Cu$_{2}$Pd$_{6}$Ge [C2/m], Bi incorporated on the Ge sublattice, 1 in 4
functional: HSE06
substitutional energy: 0.88 eV

beta-AuTi$_{3}$
functional: SCAN+rVV10
electronic density of states near the Fermi level (within about 0.4 eV): 0.990 states/eV per atom

NaFeO2 [Pc], F substituting for O (site 2 of 2), 1 in 16
functional: PBEsol
calculated largest energy gap near the Fermi level: 0.503 eV
calculated HOMO-LUMO energy gap ΔE$_{HL}$: 0.503 eV

Zn$_{6}$S$_{5}$Te [C2]
functional: PBEsol
remark: without LO-TO splitting
highest optical phonon frequency at Γ: 326 cm^-1

In$_{3}$HfSc$_{2}$ [P4/mmm], (1 0 1) facet, 12.2 Å film
functional: PBEsol
electronic density of states near the Fermi level (within about 0.2 eV): 0.904 states/eV per atom

ThLi$_{2}$Cs$_{2}$Se$_{4}$ [C2/m]
functional: HSE06
calculated largest energy gap near the Fermi level: 2.777 eV
calculated HOMO-LUMO energy gap ΔE$_{HL}$: 2.777 eV

ordered Cd$_{0.5}$Hg$_{0.5}$S [I-42d], Ga incorporated on the Cd sublattice, 1 in 8
functional: r²SCAN
substitutional energy: 0.41 eV

Ni$_{2}$LaGeN [C2/c], neutral Ni-site vacancy, 30-atom cell
functional: r²SCAN
electronic density of states near the Fermi level (within about 0.4 eV): 0.603 states/eV per atom